Simulation summary

formula, symmetry, case, method, energy relative to the unstrained cell [meV/atom], "mean in-plane stress, positive in tension [GPa]"
SrAgAl3Ga3, P4mm, -0.5% biaxial strain in the (100) plane, r2SCAN meta-GGA, 0.363, -0.636